First-principles data

Within rSCAN, cubic SrHfO₃ (at 4 GPa) is found to have an average electron effective mass of 0.47 m₀.
BaZrO₂Cl₂ [P4mm] (at 16 GPa) was studied in PBEsol, where its average electron effective mass equals 0.73 m₀.
Within PBE+D3(BJ), Ga₂Al₂Sb₃As [Fmm2] is found to have an average electron effective mass of 0.12 m₀.
Within PBEsol, BaSrNBr [R3m] (+1.2% uniaxial strain parallel to [0001]) is found to have an average electron effective mass of 0.59 m₀.
Cs₂NiF₆ [Fm3̄m] was studied in PW91, where its average electron effective mass equals 5.30 m₀.
K₂S₂O₄ClF [Pm] (-2% uniaxial strain parallel to [100]) was studied in r²SCAN (remark: doubtful), where its average electron effective mass equals 0.44 m₀.
Within PBEsol, Cs₂SrV₄O₁₂ [P4/mmm] (-1.5% uniaxial strain parallel to [001]) is found to have an average electron effective mass of 2.18 m₀.
PbFe₂HfO₆ [R3] was studied in PBE (remark: doubtful), where its average electron effective mass equals 8.49 m₀.
Rb₂Te [P6₃/mmc] (at 3 GPa) was studied in PBE, where its average electron effective mass equals 0.25 m₀.
Within PBEsol, Zn₅S₃Se₂ [R3m] (at 2 GPa) is found to have an average electron effective mass of 0.15 m₀.
Within optB86b-vdW, LaNbO₄ [P4̄m2] (remark: doubtful) is found to have an average electron effective mass of 0.66 m₀.
Within PBE, paraelectric LiNbO3 [R-3c] (at 10 GPa) is found to have an average electron effective mass of 0.59 m₀.
Within LDA, LiBiO₃ [R3̄] is found to have an average electron effective mass of 0.35 m₀.
PbZnS₂ [P3m1] was studied in SCAN, where its average electron effective mass equals 0.46 m₀.
Within GLLB-SC, rorisite (CaFCl) [P4/nmm] is found to have an average electron effective mass of 0.64 m₀.
CsCu₂Cl₃ [Cmcm] was studied in WC (remark: doubtful: it relaxed to a cell whose proportions differ from the given one's by over 8%), where its average electron effective mass equals 0.41 m₀.
Within r²SCAN, SnPbZrTiO₆ [Imm2] (remark: doubtful) is found to have an average electron effective mass of 1.04 m₀.
Ba₂TiSnO₆ [P4/mmm] (at 6 GPa) was studied in PBE (remark: doubtful), where its average electron effective mass equals 0.68 m₀.
Within PBEsol, KAg₂PS₄ [I4̄2m] (+3% equibiaxial strain in (100)) is found to have an average electron effective mass of 0.23 m₀.
SnGeSTe [R3m] (+3.38% [11̄00]/[0001] shear strain) was studied in optB88-vdW, where its average electron effective mass equals 0.18 m₀.
Within PBE, WMo₃S₆Se₂ [Cm] (at 4 GPa) (remark: doubtful) is found to have an average electron effective mass of 0.53 m₀.
MgZnS₂ [Cm] was studied in PBEsol, where its average electron effective mass equals 0.22 m₀.
CdZn₃O₄ [C2/m] was studied in PBEsol, where its average electron effective mass equals 0.17 m₀.
Within PBEsol, Sr2ZrSnO6 [Pmm2] is found to have an average electron effective mass of 0.32 m₀.